[r2SCAN ΔSCF on r2SCAN+rVV10 geometries] amorphous Al2O3 with 7.2 F per nm², Si atom (bonded to H and 3 C) of intact adsorbed SiHMe3, coverage 0.90 per nm² (remark: not checked against measurements; one small patch, and a learned potential made the glass; the surface is metastable, as it has a lower form): core-level Si 2p3/2 binding-energy shift (relative to Si bonded to H and 3 C in gaseous SiHMe3) = 1.02 eV, initial-state part of the Si 2p3/2 shift (relative to Si bonded to H and 3 C in gaseous SiHMe3) = 1.88 eV, final-state (screening) part of the Si 2p3/2 shift (relative to Si bonded to H and 3 C in gaseous SiHMe3) = -0.86 eV